Computed values

Pt2CuGa (I4/mmm), (100) surface, 4.0 Å film / r²SCAN+SOC (remark: doubtful) / density of states within about 0.2 eV of the Fermi level: 0.468 states/eV per atom
UFe2Si2 (I4/mmm), (100) surface, 3.9 Å film / LDA / density of states within about 0.2 eV of the Fermi level: 0.710 states/eV per atom / largest spin moment on one atom: 0.000 μB
La2NiAgZn (P21/m), (010) surface, 6.7 Å film / HSE06 / density of states within about 0.2 eV of the Fermi level: 0.611 states/eV per atom
La3ZnN, (11-20) film, about 11 Å thick (on the ordered crystal's own axes), with Nd for the outermost La / PBEsol / density of states within about 0.2 eV of the Fermi level: 1.426 states/eV per atom / spin polarisation near the Fermi level: 44.34 % / largest spin moment on one atom: 3.211 μB
Rh$_{3}$Ni$_{2}$CuAl$_{6}$(001) surface (C2/m), 12.4 Å thick / r²SCAN+rVV10 / density of states within about 0.2 eV of the Fermi level: 0.445 states/eV per atom
NbNi$_{2}$Sn(110) surface (Fm-3m), 10.8 Å thick / r2SCAN / density of states within about 0.2 eV of the Fermi level: 0.531 states/eV per atom
Ca$_{4}$PtAu (P4/mmm) / r2SCAN / density of states within about 0.2 eV of the Fermi level: 0.418 states/eV per atom
Hf6GaBi2 (P-62m), (10-10) surface, 19.7 Å film / LDA / density of states within about 0.2 eV of the Fermi level: 0.737 states/eV per atom
Nb$_{2}$VAu(110) surface (P4/mmm), 4.6 Å thick / HSE06 / density of states within about 0.2 eV of the Fermi level: 0.600 states/eV per atom
SrCuAsF(101) surface (P4/nmm), 11.0 Å thick / r2SCAN / density of states within about 0.2 eV of the Fermi level: 0.394 states/eV per atom
Sc$_{3}$Ni$_{2}$Ga(101) surface (P4/mmm), 12.0 Å thick / HISS / density of states within about 0.2 eV of the Fermi level: 0.363 states/eV per atom
Mg3Au2Zn2 (Cmmm), (100) surface, 10.1 Å film / r²SCAN+SOC (remark: doubtful) / density of states within about 0.2 eV of the Fermi level: 0.320 states/eV per atom
La$_{2}$IrPd(110) surface (P4/mmm), 7.6 Å thick / r2SCAN / density of states within about 0.2 eV of the Fermi level: 0.539 states/eV per atom
BaAl$_{2}$Si$_{2}$ (I4/mmm) / LDA / density of states within about 0.2 eV of the Fermi level: 0.244 states/eV per atom
TaRuCoZn(110) surface (F-43m), 4.2 Å thick / BLYP (remark: doubtful) / density of states within about 0.2 eV of the Fermi level: 0.947 states/eV per atom
LaRuFeP$_{2}$ (I-4m2) / HISS / density of states within about 0.2 eV of the Fermi level: 0.408 states/eV per atom